Simulation summary

At the DFT-r2SCAN level, La4In2C (lanthanum indium carbide) in I41/amd, #141 shows a width of the photon-energy range with hyperbolic dispersion of 0.00 eV and an average interband contribution to Im(ε) in the 800–2500 nm range of 31.